Computed values

| crystal | case | method | result |
|---|---|---|---|
| intermediate in the gas-phase ligand metathesis MoH(O)$_2$Br + BH$_3$ → MoH$_2$(O)$_2$ + BH$_2$Br | singlet, whose only reacting bonds are the old Mo-Br and the new Mo-H, off the path | ωB97X-D3(BJ) | r_Mo–Br (bond cleaved in the reaction) 2.43 Å; Mayer bond order of the reaction's scissile Mo–Br bond 1.03; r_B–H (bond cleaved in the reaction) 4.25 Å; Mayer bond order of the reaction's scissile B–H bond 0.00; Mo-H bond distance (bond that forms during the reaction) 1.66 Å; Mo-H Mayer bond order (bond formed by the reaction) 0.89 |
| gas-phase formation of MoBrCl$_4$ and HCl from MoCl$_5$ and HBr by protonolysis | - | ωB97X-D3(BJ) | newly formed Mo–Br bond distance in product 1 2.37 Å; Mayer bond order between the newly bonded Mo and Br atoms in the first product 1.18; Hirshfeld partial charge on the Mo atom of the first product 0.63 e; length of the newly formed H–Cl bond in the second product 1.28 Å; Mayer bond order (MBO) of the newly formed H–Cl bond in the second product 0.99 |